{"formula": "YSc2Ge4", "sg": "Immm", "xc": "hybrid DFT (HSE06)", "near-Fermi-level density of states (DOS, window half-width ≈ 0.2 eV) [states/eV per atom]": 0.262}
{"formula": "orthorhombic SnAlCuSc", "sg": "Pmmm", "xc": "hybrid DFT (HSE06)", "near-Fermi-level density of states (DOS, window half-width ≈ 0.2 eV) [states/eV per atom]": 0.249, "mean carrier speed at the Fermi energy [10⁵ m/s]": 9.103, "VRH shear modulus G [GPa]": 56.54, "Young's modulus (Voigt–Reuss–Hill average) [GPa]": 139.5, "Poisson's ratio (Hill)": 0.234, "longitudinal wave velocity of the polycrystalline aggregate [km/s]": 5.269}
{"formula": "BaLaMn2S5", "sg": "P4/mmm", "case": "+1.5% biaxial strain in the (001) plane, other dimensions held", "xc": "OFR2", "near-Fermi-level density of states (DOS, window half-width ≈ 0.2 eV) [states/eV per atom]": 0.194, "spin polarization near EF [%]": 60.62, "highest spin moment of any atom [Bohr magnetons]": 3.949}
{"formula": "tetragonal PtNb2", "sg": "P4/nmm", "xc": "DFT (r2SCAN)", "near-Fermi-level density of states (DOS, window half-width ≈ 0.2 eV) [states/eV per atom]": 0.784}
{"formula": "tetragonal Co4RuMnSc2C2", "sg": "I4/mmm", "xc": "SOGGA", "near-Fermi-level density of states (DOS, window half-width ≈ 0.2 eV) [states/eV per atom]": 0.617, "spin polarization near EF [%]": -59.05, "highest spin moment of any atom [Bohr magnetons]": 1.391}
{"formula": "monoclinic IrHf5", "sg": "C2/m", "xc": "DFT (PBEsol)", "near-Fermi-level density of states (DOS, window half-width ≈ 0.2 eV) [states/eV per atom]": 1.089, "VRH shear modulus G [GPa]": 59.01, "Young's modulus (Voigt–Reuss–Hill average) [GPa]": 153.2, "Poisson's ratio (Hill)": 0.298, "longitudinal wave velocity of the polycrystalline aggregate [km/s]": 3.685, "isotropic aggregate VS [km/s]": 1.976}
{"formula": "rhombohedral CuPdPt2Mg4", "sg": "R-3m", "xc": "DFT (r2SCAN)", "near-Fermi-level density of states (DOS, window half-width ≈ 0.2 eV) [states/eV per atom]": 0.317, "VRH shear modulus G [GPa]": 29.03, "Young's modulus (Voigt–Reuss–Hill average) [GPa]": 80.10, "single-crystal elastic constant C11 [GPa]": 186.3, "single-crystal elastic constant C12 [GPa]": 83.68, "single-crystal elastic constant C13 [GPa]": 62.08}
{"formula": "TiAg", "sg": "P4/mmm", "xc": "hybrid DFT (HSE06)", "near-Fermi-level density of states (DOS, window half-width ≈ 0.2 eV) [states/eV per atom]": 1.035, "mean carrier speed at the Fermi energy [10⁵ m/s]": 4.546, "single-crystal elastic constant C11 [GPa]": 50.96, "single-crystal elastic constant C12 [GPa]": 195.0, "single-crystal elastic constant C13 [GPa]": 98.82, "single-crystal elastic constant C33 [GPa]": 164.9}
{"formula": "tetragonal PtRu", "sg": "P4/mmm", "case": "strained +3.38% in shear between [001] and [100]", "xc": "vdW-DF-C09", "near-Fermi-level density of states (DOS, window half-width ≈ 0.2 eV) [states/eV per atom]": 1.374, "mean carrier speed at the Fermi energy [10⁵ m/s]": 4.721, "ΔE vs. the undeformed cell [meV per atom]": 11.11, "τ_shear [GPa]": 7.224}
{"formula": "orthorhombic In4NAs3", "sg": "Pmm2", "case": "(001) plane strained biaxially by +1.5%", "xc": "vdW-DF3-opt2", "near-Fermi-level density of states (DOS, window half-width ≈ 0.2 eV) [states/eV per atom]": 0.043}
{"formula": "W3Ir", "sg": "Pm-3n", "xc": "DFT (r2SCAN)", "near-Fermi-level density of states (DOS, window half-width ≈ 0.2 eV) [states/eV per atom]": 0.879}
{"formula": "orthorhombic Pd2V", "sg": "Immm", "case": "(010) plane strained biaxially by +1%", "xc": "r2SCAN+SOC", "near-Fermi-level density of states (DOS, window half-width ≈ 0.2 eV) [states/eV per atom]": 0.824, "mean carrier speed at the Fermi energy [10⁵ m/s]": 3.972}
{"formula": "Cs2NbI6", "sg": "Fm-3m", "xc": "DFT (PBEsol)", "remark": "doubtful: a missing or small moment may come from starting with too little spin, or none", "near-Fermi-level density of states (DOS, window half-width ≈ 0.2 eV) [states/eV per atom]": 0.972}
{"formula": "ZrSe3", "sg": "Cmcm", "case": "at 4.5 GPa", "xc": "r2SCAN+D3(BJ)", "near-Fermi-level density of states (DOS, window half-width ≈ 0.2 eV) [states/eV per atom]": 0.084}
{"formula": "trigonal Mn6O", "sg": "P-31m", "xc": "SCAN", "near-Fermi-level density of states (DOS, window half-width ≈ 0.2 eV) [states/eV per atom]": 1.014}
{"formula": "ζ′-SnAu5", "case": "(0001) plane strained biaxially by -1.5%", "xc": "r2SCAN+rVV10", "remark": "doubtful: the k-mesh, or the interpolation on it, may be too coarse", "near-Fermi-level density of states (DOS, window half-width ≈ 0.2 eV) [states/eV per atom]": 0.254}